[r2SCAN+D3(BJ)] Ge3H, sheet, with Br for the outermost H: E_vac − E_VBM = 5.67 eV
[MACE-MPA-0 (machine-learned potential)] O4 Ta1 Y1(0 1 0) surface (#14), thickness t = 4.9 Å: specific surface energy = 0.70 J/m2
[revPBE] W2MoGe2Si4 (Cm): electronic DOS in a window of about ±0.4 eV centered on the Fermi energy = 0.176 states/eV per atom
[WC] Li12WMoN8 (P-4m2), neutral N vacancy (next to 6 Li and 1 Mo), 44-atom cell, from the pure elements (remark: doubtful: it includes the strain energy of another functional's geometry): E_f = 4.19 eV
[DFT-PBE] Zr3Si3N8 (R3), S substituting for N (next to 3 Zr), 6.25% S (remark: doubtful: the moment doesn't fit the electron count, so bands are partly filled on this k-mesh): M_tot per cell = 0.676 μB, largest on-site spin moment = 0.083 μB
[rev-vdW-DF2] S3 Se1 (#229): theoretical band gap = 0.00 eV
[HSE06@PBE] Al2 As1 Ga1 N2(1 0 0) surface (#4), thickness t = 5.2 Å: EA = 3.86 eV
[DFT (LDA)] ordered Ge0.8Si0.2(1 0 0) surface (#12), 5.7 Å layer with hydrogen surface passivation: E_vac − E_VBM = 4.80 eV
[RPBE] Mo1 N1 (#194), point defect Va_Mo^0 (site 1 of 2), supercell of 32 atoms: electronic DOS in a window of about ±0.4 eV centered on the Fermi energy = 0.410 states/eV per atom
[PW91] ordered Zr0.5Ti0.5O2(1 0 0) surface (#119), thickness t = 9.7 Å: EA = 4.02 eV
[DFT-PBE] ordered Sn0.75Ge0.25O2 (#121): maximum phonon frequency at Γ (simulation cell) = 717.1 1/cm
[revPBE+D3(BJ)] CaC2-type LuC2(1 0 0) surface, thickness t = 7.0 Å (remark: doubtful: it includes the strain energy of another functional's geometry): specific surface energy = 1.79 J/m2